First-principles data

LaTiPt2Al (I-4m2, no. 119); MACE-MPA-0 (machine-learned potential); energy of formation: -1.02 eV per atom
Mg2CdZnSe4 (P-4m2, no. 115); DFT (r2SCAN); energy of formation: -1.12 eV per atom
BiSb3In4O12 (Pm, no. 6); DFT (PBEsol); energy of formation: -1.40 eV per atom
HfZr2CN2 (I4mm, no. 107); PET-OMAD-S (machine-learned potential); energy of formation: -1.67 eV per atom
VPt2S3Se3 (P3m1, no. 156); optB88-vdW (remark: doubtful: it includes the strain energy of another functional's geometry); energy of formation: -0.53 eV per atom
Mg3CdS4 (P-43m, no. 215); DFT (LDA); energy of formation: -1.31 eV per atom
Pb4SbSe2Br (I4/mmm, no. 139); r²SCAN+rVV10 (remark: doubtful: it includes the strain energy of another functional's geometry); energy of formation: -0.53 eV per atom
CsScSTe (R3m); RPA@r²SCAN; energy of formation: -1.71 eV per atom
Sr4TeSI2 (P2/m); optB88-vdW; energy of formation: -1.73 eV per atom
RbLiHgF6 (P312, no. 149); vdW-DF-C09; energy of formation: -1.97 eV per atom
SnSi4Ge2C (Cm, no. 8); PET-OMAD-S (machine-learned potential); energy of formation: 0.22 eV per atom
HgZn5S4Te2 (Cm, no. 8); PET-MAD-S 1.6 (machine-learned potential); energy of formation: -0.69 eV per atom
TiNiIn5 (P4/mmm, no. 123); DFT (PBEsol); energy of formation: -0.09 eV per atom
GaBNP (Pmc2_1, no. 26); vdW-DF2; energy of formation: -0.22 eV per atom
VNi2Si2 (I4/mmm); hybrid DFT (HSE06); energy of formation: -0.49 eV per atom
LiBeZrAu (F-43m, no. 216); DFT (r2SCAN); energy of formation: -0.31 eV per atom
InAl4P5 (I-4m2, no. 119); r²SCAN+D3(BJ); energy of formation: -0.64 eV per atom
ZnCdSe2 (Cm, no. 8); hybrid DFT (HSE06); energy of formation: -0.80 eV per atom
Al2HfN (Immm, no. 71); PET-OMat-S (machine-learned potential); energy of formation: -0.57 eV per atom
InPS2Se2 (P1, no. 1); DFT (LDA) (remark: doubtful: it includes the strain energy of another functional's geometry); energy of formation: -0.32 eV per atom
SrCaMg4P2As2 (Cm, no. 8); MS1; energy of formation: -1.04 eV per atom
Ta4Mo3Pt (Pmmm, no. 47); DFT (LDA) (remark: doubtful: it includes the strain energy of another functional's geometry); energy of formation: -0.27 eV per atom
PtPd (I4_1/amd, no. 141); RPA@r²SCAN; energy of formation: -0.04 eV per atom
SrAuIn2Ge (I4mm, no. 107); hybrid DFT (HSE06); energy of formation: -0.50 eV per atom